Computed values

PBEsol gives Au₂Ca₄AsP (P2/m) a V/N of 25.9 A^3/atom.